We ran r²SCAN on a neutral platinum vacancy in Pt2AgZn in Pmmm (biaxially strained by +1% in the (100) plane (tetragonal {100}), cell of 32 atoms) and found that its N(E) within ~0.4 eV of EF is 0.350 states/eV per atom. When a neutral phosphorus vacancy in Ga2Al2PSb3 in R3m (supercell of 32 atoms) is calculated with GGA-PBEsol, the N(E) within ~0.4 eV of EF is 0.154 states/eV per atom. When Sb substituting for Si in Sn3SiGe4 in P-43m (1 in 4) is calculated with PBE+D3(BJ) (remark: doubtful), the N(E) within ~0.4 eV of EF is 0.133 states/eV per atom. When LiInTaNbN4 in F222 is calculated with GGA-PBEsol, the N(E) within ~0.4 eV of EF is 0.294 states/eV per atom and the E_mix (ref. LiInTa2N4 and LiInNb2N4, both I-4m2) is -6.379 meV per atom. When silicon-site aluminum (12-fold site) in TiSi2 in C2/c (1/20 substitution) is calculated with GGA-PBE, the N(E) within ~0.4 eV of EF is 0.270 states/eV per atom. When a neutral selenium vacancy in TiSn2Se6 in R-3 (supercell of 36 atoms) is calculated with PBE+D3(BJ), the N(E) within ~0.4 eV of EF is 0.379 states/eV per atom. When a neutral nitrogen-on-carbon antisite defect in TiNb2CN2 in P-3m1 (supercell of 24 atoms) is calculated with GGA-PBE, the N(E) within ~0.4 eV of EF is 0.429 states/eV per atom. We ran TPSS on CaAsP2 in C2/m and found that its N(E) within ~0.4 eV of EF is 0.068 states/eV per atom. We ran GGA-PBE on a neutral aluminum vacancy (11-fold site) in CoAuAl3 in P3m1 (supercell of 30 atoms) and found that its N(E) within ~0.4 eV of EF is 0.376 states/eV per atom. We ran GGA-PBE on HfMoN2 in P-6m2 and found that its N(E) within ~0.4 eV of EF is 0.566 states/eV per atom. We ran GGA-PBE on selenium-site arsenic (site 4 of 4) in NbWSe4 in P-3m1 (1/24 substitution) and found that its N(E) within ~0.4 eV of EF is 0.416 states/eV per atom. We ran PBE+D3(BJ) on tellurium-site selenium (site 3 of 4) in 1T'-MoTe2 (1/16 substitution) and found that its N(E) within ~0.4 eV of EF is 0.364 states/eV per atom. When nitrogen-site chlorine (site 5 of 5) in ordered Ta0.2Nb0.8N in Amm2 (10% Cl doping) is calculated with GGA-PBEsol, the N(E) within ~0.4 eV of EF is 0.235 states/eV per atom. When GaAl3 in Cmmm is calculated with GGA-PBEsol, the N(E) within ~0.4 eV of EF is 0.394 states/eV per atom. We ran LDA on Si4Ge3C in Pm and found that its N(E) within ~0.4 eV of EF is 0.152 states/eV per atom. We ran r²SCAN on SnSi5Ge2C4 in Pm and found that its N(E) within ~0.4 eV of EF is 0.180 states/eV per atom and its E_mix (ref. SnSi5Ge6 and SnSi5C6, both Pm) is 397.0 meV per atom. When a neutral germanium-on-zirconium antisite defect in ordered Zr0.5Ti0.5Ge in Pmma (supercell of 32 atoms) is calculated with GGA-PBE, the N(E) within ~0.4 eV of EF is 0.579 states/eV per atom. We ran rSCAN on WNbS3Te in P3m1 (remark: doubtful) and found that its N(E) within ~0.4 eV of EF is 0.466 states/eV per atom. When tin-site germanium (4-fold site) in BaSn5 in P6/mmm (20% Ge doping) is calculated with AM05, the N(E) within ~0.4 eV of EF is 0.469 states/eV per atom. We ran GGA-PBEsol on a neutral titanium vacancy in ordered Zr0.5Ti0.5N in R-3m (supercell of 28 atoms) and found that its N(E) within ~0.4 eV of EF is 0.283 states/eV per atom. When Ta2Ga3 in P4/m is calculated with WC, the N(E) within ~0.4 eV of EF is 0.470 states/eV per atom. When NbSnS4 in P-3m1 is calculated with LDA, the N(E) within ~0.4 eV of EF is 0.311 states/eV per atom. We ran r²SCAN on Nb substituting for Ti in TiNiSi2 in Pmmm (1 in 8) and found that its N(E) within ~0.4 eV of EF is 0.462 states/eV per atom. When Pt3Se4Te2 in P3m1 is calculated with rev-vdW-DF2, the N(E) within ~0.4 eV of EF is 0.328 states/eV per atom.